DFT results

According to HSE, K2GeF6 (110) [Fm-3m] (11.6 Å thick layer) has an EA of 1.67 eV.
According to rev-vdW-DF2, Cd3Zn3S4Se2 (100) [C2] (12.1 Å thick layer) has a calculated band gap of 1.57 eV.